First-principles data

Task: estimate the r²SCAN+rVV10//rev-vdW-DF2 result for the reaction Ni(Me-amd)2* → Ni(Me-amd)* + Me-amd* on Al/Ni-terminated NiAl(110) precovered with 12.2 Al per nm² (1.64 nm² cell, Me-amd: N,N'-dimethylacetamidinate) (remark: the same calculation in rev-vdW-DF2 missed its lab check on clean surfaces' barriers; the surface itself rearranges; an adsorbed state may be short-lived; the barrier may be far too high, as the top wasn't joined to the reactant; no saddle, as the path falls straight to the products; further bonds break past the saddle).
Answer: activation energy along the proposed path, from the adsorbed reactant 0.45 eV

Q: What does rev-vdW-DF2 give for the reaction Al(CH3CH(CH2)CH3)2Cl* → Al(CH3CH(CH2)CH3)Cl* + CH3CH(CH2)CH3* on Al/Cu-terminated η2-CuAl(001) (axes b < c < a) (remark: this method missed its lab check; no saddle was found on the path)?
A: The activation energy along the proposed path, from the adsorbed reactant is 0.15 eV and the apparent barrier along the proposed path, referenced to the gas-phase reactant is -1.81 eV.

Task: estimate the optB88-vdW//rev-vdW-DF2 result for the elementary step *CO → *C + *O on Mo(321) in the presence of 9.0 preadsorbed CO per nm² (simulation cell of 1.11 nm² in the surface plane) (remark: the same calculation in rev-vdW-DF2 missed its lab check on clean surfaces' barriers; the surface itself rearranges; the layer rearranges into a lower form than its reference; the layer has a lower arrangement that the search missed; counts from the reactant's rearranged layer; the search may have missed a lower arrangement of the layer; no saddle was found on the path).
Answer: activation energy along the proposed path, from the adsorbed reactant 0.00 eV

Task: estimate the optB88-vdW//rev-vdW-DF2 result for the reaction SiH₃N(CH₃)₂* → N(CH₃)₂* + SiH₃* on Si-terminated C54-TiSi₂(111) precovered with 8.8 CH₃ per nm² (simulation cell of 1.36 nm² in the surface plane) (remark: the same calculation in rev-vdW-DF2 missed its lab check on clean surfaces' barriers; the surface itself rearranges; an adsorbed state may be short-lived; it may split as it lands; the barrier may be far too high, as the path may not begin at the reactant's lowest pose; the layer rearranges into a higher form than its reference, and a lower one may exist; may include a further rebuilding of the surface; the barrier may be far too high, as the top wasn't joined to the reactant; no saddle, as the path falls straight to the products).
Answer: activation energy along the proposed path, from the adsorbed reactant 2.44 eV

Task: estimate the RPBE//rev-vdW-DF2 result for the reaction O2* → 2 O* on Ru(0001) precovered with 5.9 CO per nm² (1.02 nm² cell) (remark: an adsorbed state may be short-lived; no saddle, as the path falls straight to the products).
Answer: activation energy along the proposed path, from the adsorbed reactant 0.09 eV

Q: What does RPBE//rev-vdW-DF2 give for Si₂H₆* → 2 SiH₃* on Si-terminated CoSi₂(111) with 6.3 CH₂CHCH₂/nm² preadsorbed (simulation cell of 1.12 nm² in the surface plane) (remark: the surface itself rearranges; the search may have missed a lower arrangement of the layer; no saddle, and the path may rise further; the reactant is unbound in this method, so this means little)?
A: The activation energy along the proposed path, from the adsorbed reactant is 2.93 eV.

Q: What does optB88-vdW//rev-vdW-DF2 give for IrH(PF₃)₄* → Ir(PF₃)₄* + H* on Al/Ir-terminated IrAl(110) (remark: the same calculation in rev-vdW-DF2 missed its lab check; the barrier may be far too high, as the top wasn't joined to the reactant; no saddle, as the path falls straight to the products; further bonds break past the saddle)?
A: The activation energy along the proposed path, from the adsorbed reactant is 0.71 eV and the apparent barrier along the proposed path, referenced to the gas-phase reactant is -0.06 eV.

Task: estimate the RPBE//rev-vdW-DF2 result for the reaction Ir(CH2CHCH2)3* → Ir(CH2CHCH2)2(CH2CHCH)* + H* on Ir(111) precovered with 5.0 O per nm² (1.61 nm² cell) (remark: the barrier may be far too high, as the top wasn't joined to the reactant; the barrier may be too low, as DFT didn't follow the whole path; no saddle, as the path falls straight to the products; the reactant is unbound in this method, so this means little).
Answer: activation energy along the proposed path, from the adsorbed reactant 1.12 eV